compound; space group; case; functional; density of states within about 0.2 eV of the Fermi energy [states/eV per atom]
(100)-oriented Ca1 Pd2 Sc2 surface; P4/mbm; 7.8 Å film; HSE06; 0.656